First-principles data

Crystal  Case  Method  Remark  Result
bare, unpassivated (0001) surface of the α polymorph of Al$_{2}$O$_{3}$  Cl atom (bonded to Al of the surface) of reacted SnCl4 (split into Cl3Sn (on Al and O) and Cl (on Al)), coverage 0.73 per nm²  r²SCAN+rVV10  other products may be lower  bond length Cl-Al (to the surface) 2.14 Å; height above the adsorbate-free surface's top heavy atom 2.6 Å
bare Si(100), with buckled dimers (p(2×2))  Cl atom (bonded to Al, and to Si of the surface) of intact adsorbed AlMe2Cl, coverage 0.85 per nm²  r²SCAN+rVV10  partly dissociated, with a bond stretched by over 18%; at best metastable, as a reacted form is lower  bond length Cl-Al 2.51 Å; bond length Cl-Si (to the surface) 2.20 Å; height above the adsorbate-free surface's top heavy atom 1.7 Å